Calculated properties

crystal  space group  theory  computed band gap [eV]
hexagonal MnNi7  P-6m2  DFT (LDA)  0.00